Simulation summary

ZnV2Se4 (C2/m)
functional: r2SCAN meta-GGA
lattice constant a: 13.71 Å
lattice constant b: 3.451 Å
lattice constant c: 6.123 Å
density: 6.177 g/cm³
mean distance to the nearest neighbour: 2.502 Å
β of the conventional cell: 116.2 °